Compound & Symmetry & System & Theory & Remark & Result \\
\hline
InTlTi6N2 & P4/mmm, tetragonal & - & r2SCAN & - & lattice constant a 4.233 Å; lattice constant c 8.231 Å; density 7.143 g/cm³; mean distance to the nearest neighbour 2.258 Å \\
BaLaNaS3 & Cmcm & - & r2SCAN & - & energy of formation -2.1 eV/atom \\
PdSrTe & I41md, tetragonal & - & r2SCAN & - & energy of formation -1.3 eV/atom \\
ordered Hg0.25Zn0.75S0.875Se0.125 & P3m1, trigonal & - & r2SCAN & - & mean electron mass 0.16 m_e \\
BiSr2I & R-3m, rhombohedral & - & PBEsol & doubtful & static permittivity 14 \\
Ni2VSi & P21/m, monoclinic & P = 15 GPa & PET-OMAD-S (machine-learned potential) & - & volume 11 Å³/atom \\
ZnPt4Fe & P4/mmm, tetragonal & - & LDA & - & bulk modulus 258 GPa \\
Cd2GeO4 & I4/mmm & - & r2SCAN & - & reflectance at 589 nm 16.12 %; refractive index at 589 nm 2.340; extinction coefficient at 589 nm 0.061; refractive index at 193 nm 2.110; extinction coefficient at 193 nm 0.503 \\
L12 PtNi3 & Pm-3m & -1.5% uniaxial strain along [110] & optPBE-vdW & - & volume 12 Å³/atom \\
PdCo7 & P-6m2, hexagonal & - & vdW-DF-cx & - & density of states within about 0.2 eV of the Fermi level 0.864 states/eV per atom; spin polarisation near the Fermi level -63.90 %; largest spin moment on one atom 1.648 μB \\
K3SeF & Pm-3m, cubic & using the K3TeF cell parameters & r2SCAN & - & bulk modulus 17 GPa \\
La2SnBr2 & P-3m1 & - & rev-vdW-DF2 & - & energy of formation -1.6 eV/atom \\
Sc2Ca6O & Fm-3m, cubic & - & r2SCAN & - & Poisson's ratio (Hill average) 0.344 \\
Ni2C & P42/mnm & - & r2SCAN & - & energy of formation 0.1 eV/atom \\
W2MoSe3Te3 & P3m1, trigonal & - & rev-vdW-DF2 & - & volume 23 Å³/atom \\
HgMg5S4Te2 & P3m1, trigonal & - & MACE-MPA-0+D3(BJ) (machine-learned potential) & - & lowest optical phonon at the zone centre (negative if imaginary) 17.75 cm⁻¹ \\
β-cristobalite SiO2 & I-42d, tetragonal & (100) in-plane biaxial strain of -1.2% & HSE06 & doubtful: two programs disagree under PBEsol & hole mass (harmonic mean over directions) 2.822 m_e \\
TaAu3Te4 & P-42m, tetragonal & (001) in-plane biaxial strain of +2%, no out-of-plane cell relaxation & MACE-MPA-0 (machine-learned potential) & doubtful: it relaxed to a cell whose proportions differ from the given one's by over 8% & energy relative to the unstrained cell 3.435 meV/atom; mean in-plane stress, positive in tension 0.849 GPa \\
WV2HfO10 & P4, tetragonal & P = 10 GPa & mTASK & - & onset of strong absorption (10 per μm) 3.941 eV; reflectance at 589 nm 17.48 %; refractive index at 589 nm 2.437; extinction coefficient at 589 nm 0.011; refractive index at 193 nm 2.007; extinction coefficient at 193 nm 1.253 \\
AlCuRh2 & P2/m, monoclinic & using the Ni2CuAl cell parameters & LAK & - & density of states within about 0.2 eV of the Fermi level 0.448 states/eV per atom \\
In8AsPS4 & Amm2, orthorhombic & - & r2SCAN & - & density 5.337 g/cm³; mean distance to the nearest neighbour 2.705 Å; lattice constant a 12.27 Å; lattice constant b 4.187 Å; lattice constant c 13.96 Å; mean distance from the In site to its first shell of neighbours 2.923 Å \\
BaPbTa2Se6 & P4/mmm & - & WC & - & computed band gap 0.0 eV \\
TaVCTe2 & P3m1, trigonal & - & PET-OMat-S (machine-learned potential) & doubtful: it includes the strain energy of another functional's geometry & energy of formation -0.4 eV/atom \\
AuSrGe3 & I4mm, tetragonal & - & HSE06 & - & computed band gap 0.0 eV \\
Ga4TeSe3 & R3m & - & SevenNet-0+D3(BJ) (machine-learned potential) & - & energy of formation -0.5 eV/atom \\
L12-ordered Pt3Cr & - & (110) in-plane biaxial strain of -1.5% & PBEsol & - & orbital moment of the most magnetic element 0.129 μB; energy relative to the unstrained cell 9.338 meV/atom; mean in-plane stress, positive in tension -6.875 GPa \\
Au2AlBSe4 & I-4 & on the lattice of Ag2AlBSe4 & HSE06 & - & computed band gap 1.2 eV \\
Au2Co7Y3 & R-3m, rhombohedral & - & PBEsol & - & energy of formation -0.2 eV/atom \\
ordered Ta2In0.5Ga0.5 & C2/m, monoclinic & (001) in-plane biaxial strain of +1% & r2SCAN & - & volume 18 Å³/atom \\
Ti2Sb2TeSe & Imm2 & at 1 GPa & r2SCAN & - & longest distance from Te to its first shell of neighbours 2.970 Å; change in volume -1.233 % \\
NiAg & P4/mmm, tetragonal & - & RPA@PBEsol & doubtful: it includes the strain energy of another functional's geometry & energy of formation 0.3 eV/atom \\
C8H14O4 & P1, triclinic & P = 1 GPa & r2SCAN+D3(BJ) & - & computed smallest direct gap 5.572 eV \\